Computed values

trigonal CV2 (space group #164), +3.6% shear strain between [0001] and [1-100] | DFT-HSE06 | calculated band gap: 0.00 eV [expt.: unstrained VC0.5 (alloy, orthorhombic, Pbcn): band gap 0 eV (a metal, no gap)]
monoclinic N3Ti2Zr4 (space group #8), on the lattice of Ti2Nb4N3 | DFT-PBEsol | density of states within about 0.2 eV of the Fermi level: 0.794 states/eV per atom
MgAg2SnTe4 (space group I-4), -1.2% uniaxial strain along [100] | MACE-MPA-0 (machine-learned potential) | energy relative to the unstrained cell: 0.254 meV/atom | uniaxial stress, positive in tension: -0.191 GPa
hexagonal Li3P2SbSr3 (space group #189) | DFT-PBEsol (remark: without LO-TO splitting) | highest zone-center phonon: 353 cm-1